Calculated properties

Mo2Si3C5 [R3m] (-0.5% uniaxial strain along [0001]) was studied in HISS, where its volume per atom equals 11 Å^3/atom. Hf3SeS5 [R3, #146] was studied in PET-OMat-S+D3(BJ) (machine-learned potential), where its volume per atom equals 22 Å^3/atom. Ga2Al3P4As [Imm2] (at 2 GPa) was studied in PBEsol, where its volume per atom equals 20 Å^3/atom. Within r²SCAN, Mg2TeSe [P4/mmm, #123] (3/3 SL) is found to have a volume per atom of 23 Å^3/atom. HfIrCu [Cmcm] (-2.25% biaxial strain in the (010) plane) was studied in PBEsol, where its volume per atom equals 15 Å^3/atom. IrTiGe [F-43m, #216] was studied in r²SCAN, where its volume per atom equals 17 Å^3/atom. Within PBEsol, SrGeP2 [I-42d] is found to have a volume per atom of 24 Å^3/atom. NiSnO3 [R-3] was studied in HSE06, where its volume per atom equals 11 Å^3/atom. SnCdAg2S4 [Pm, #6] ([100] axis strained uniaxially by +4.5%) was studied in LDA, where its volume per atom equals 24 Å^3/atom. In3Ga4SbAs6 [Cm] was studied in SevenNet-l3i5 (machine-learned potential), where its volume per atom equals 27 Å^3/atom. Within HSEsol, Ga4NSb3 [Pmm2, #25] is found to have a volume per atom of 23 Å^3/atom. Within PBEsol, ZnCd4SSe4 [Imm2] is found to have a volume per atom of 26 Å^3/atom.